Simulation summary

MgHg$_{2}$Te$_{3}$ (100) surface in I$\bar{4}$m2, film thickness 9.2 Å / DFT-PBE (remark: doubtful: it includes the strain energy of another functional's geometry) / surface formation energy: 0.2 J/m²
FeCl$_{3}$, hafnium replacing iron (HfFe) in a sheet, substituted fraction x = 1/8 / DFT-PBE (remark: doubtful: the moment doesn't fit the electron count, so bands are partly filled on this k-mesh) / net spin magnetization integrated over the cell: 5.038 Bohr magnetons / maximum spin magnetic moment on a single atom: 3.778 Bohr magnetons